Calculated properties

- SrMg2Al2N4 [P4/m]: DFT (r2SCAN) bulk modulus 137 GPa
- ordered ZrCoGa1.5Al3.5(118) slab [I4mm], no spin: DFT (r2SCAN) surface energy 1.56 J/m2
- cesium lanthanum iridium oxide Cs8LaIr7O24 [R-3m]: DFT (r2SCAN) mean atomic volume 17.7 Å³/atom
- ordered HfOs2Sn0.5Si0.5 [P4/mmm]: G0W0 from r2SCAN (with r2SCAN's spin-orbit coupling added) calculated spin-orbit-corrected G0W0 minimum direct gap 0.75 eV, calculated G₀W₀+SOC gap difference E_g(direct) − E_g(fundamental) 0.26 eV
- VCoPt2 intermetallic [I4/mmm]: DFT (r2SCAN) (remark: the magnetic order is undecided) net magnetization 0.00 Bohr magnetons per atom
- Al38VN39 [P31m]: DFT (r2SCAN) bulk modulus 209 GPa
- hafnium tantalum tungsten silicide Hf12Ta5WSi12 [P4/m], no spin: DFT (r2SCAN) ΔE_f -0.82 eV atom⁻¹
- Cd3B2O6 [Pnnm]: G0W0 with spin-orbit coupling calculated bandgap energy 3.84 eV
- thorium nickel boride Th3Ni13B2 [P6/mmm]: DFT (r2SCAN) bulk modulus 177 GPa
- barium indium telluride Ba2In2Te3 [I2_13]: r2SCAN+rVV10 volumetric mass density 5.21 g/cc, formation energy ΔE_cp relative to the most competing phases 144 meV atom⁻¹, atomization energy per atom 3.64 eV atom⁻¹
- scandium vanadium carbide Sc4VC4 [C2/m]: DFT (r2SCAN) ΔE_f -0.53 eV atom⁻¹
- Sc12Cu3CsGe3Te12 [P-62m]: DFT (r2SCAN) (remark: the magnetic order is undecided) net magnetization 0.07 Bohr magnetons per atom